First-principles data

We ran r2SCAN meta-GGA on Mg interstitial in carbon-doped oxide (SiCOH) with CH3:Si = 2:3 (q = +2 e, averaged over the simulation cells) (remark: not checked against measurements; the glass is a bond-switching model; a saddle is unconfirmed) and found that its activation barrier for moving 10 Å from the ground-state site is 2.02 eV. When Ru interstitial in a-ZrO2 (q = +2 e, averaged over the simulation cells) is calculated with r2SCAN+rVV10 on r2SCAN geometries (remark: not checked against measurements; a learned potential made the glass; an electronic state is unsure; a lower path may be missing), the activation barrier for moving 10 Å from the ground-state site is 3.77 eV.